Sr2CaTi3Pd6Sb6 (Fdd2), (001) surface | r²SCAN (remark: may be polar) | surface energy σ: 1.0 J/m2
Pt₅Te₆ (R3̄m, rhombohedral) | r²SCAN+rVV10 | bulk modulus: 64 GPa
ZnBe3Se4 (P-43m) | DD-RSH-CAM with spin-orbit coupling | calculated band-gap energy: 3.9 eV
Sc2O2Te (C2/c) | HSE06 | calculated band-gap energy: 1.6 eV
LiSc₂Al₅(110) surface (I4/mmm, tetragonal) | r²SCAN+rVV10 | surface energy σ: 1.5 J/m2
Zn₂GeO₄ (I4̄2d, tetragonal) | r²SCAN | ΔE_f: -1.7 eV per atom
KCd6ScTe8 (P-3m1) | HSE06 | calculated minimum direct band gap: 1.87 eV
TiPd3Pt4 (I4/mmm), (116) surface | r²SCAN | surface energy σ: 1.9 J/m2
Cr₂TiV₂O₁₀ (P2₁/m, monoclinic) | r²SCAN+U (remark: the magnetic order is undecided) | largest site-resolved magnetic moment: 2.42 μ_B | magnetic polarization J: 0.00 T | energy gain of the FM state over the most stable alternative spin configuration: -6 meV per magnetic atom
Mg₃WN₄(010) surface (Pmn2₁, orthorhombic) | r²SCAN | surface energy σ: 1.2 J/m2
Sc₂HfIr₃ (Cmmm, orthorhombic) | r²SCAN | net magnetization: 0.0 Bohr magnetons per atom
Nb₄SiSb₂ (I4/mcm, tetragonal) | r²SCAN | G: 82 GPa | E: 203 GPa
Hf₂MoO₆ (Pbcn, orthorhombic) | r²SCAN+U | bulk modulus: 211 GPa
Sc₂TaCo₃ (Cmmm, orthorhombic) | r²SCAN, with independent particles | imaginary part of the film's refractive index at 193 nm: 2.39 | optical constant n of the film at a wavelength of 193 nm: 1.22 | thickness for OD 3 at 193 nm: 46 nm
MgCdSi2AsP3 (P1) | r²SCAN | net magnetization: 0.0 Bohr magnetons per atom
EuTa₂WS₆ (Amm2, orthorhombic) | r²SCAN | density: 7.07 g/cm³ | energy relative to the most stable decomposition products: 86 meV atom⁻¹ | cohesive energy of the solid: 5.71 eV per atom
MgHg₂S₃ (Imm2, orthorhombic) | r²SCAN+rVV10 | lattice thermal conductivity along the a axis at 300 K from the Boltzmann transport equation with r2SCAN: 1.61 W/(m K) | lattice thermal conductivity along the b axis at 300 K (BTE, r2SCAN): 0.48 W/(m K) | lattice thermal conductivity κ_L in the c direction at 300 K from the phonon BTE with the r2SCAN functional: 0.66 W/(m K) | mean free path above which phonons carry half of the heat at 300 K (Boltzmann transport, r²SCAN): 7.0 nm | lattice contribution to the thermal conductivity at 300 K (directional average, single isotope per element, r2SCAN + BTE): 0.92 W/(m K) | τ_4ph⁻¹/τ_tot⁻¹ for heat-carrying modes (r2SCAN-BTE, T = 300 K): 33.6 %
IrPd2Ag (P4/mmm) | r²SCAN | cell volume per atom: 15 Å3/atom
CaLa₂ZnTi₂O₉ (P2₁/c, monoclinic) | HSE06 | calculated minimum direct band gap: 4.64 eV | calculated E_gap with SO coupling: 4.57 eV | density: 5.77 g/cm³ | energy relative to the most stable decomposition products: 22 meV atom⁻¹
Al₃B₈ (Fmmm, orthorhombic), spin-orbit: if heavy | isotropic Eliashberg theory in r²SCAN | isotropic Eliashberg T_c (r2SCAN, SOC-corrected where applicable): 3.1 K
Ti₂O₃ (Immm, orthorhombic) | r²SCAN | ΔE_f: -3.2 eV per atom [measured: Ti2O3 (R-3c): formation enthalpy = -1521.9 kJ/mol, or -3.1547 eV/atom]
CaTi₃N₄ (P6₃/mmc, hexagonal) | r²SCAN | cell volume per atom: 10 Å3/atom
Ni2GeO4 (Fd-3m), start: r²SCAN | spin-polarised G0W0 from r²SCAN (with r²SCAN+U's spin-orbit coupling added) | QP gap E_g (G0W0/r2SCAN, with spin-orbit interaction): 3.65 eV | splitting between majority- and minority-spin CBMs in r²SCAN-based G0W0 with spin-orbit interaction: 0.00 eV | r2SCAN+G0W0+SOC separation between the conduction band edge and the lowest unoccupied d state: 0.86 eV
Ga₇AlSb₄As₄ (P2, monoclinic) | r²SCAN+rVV10 | bulk modulus: 65 GPa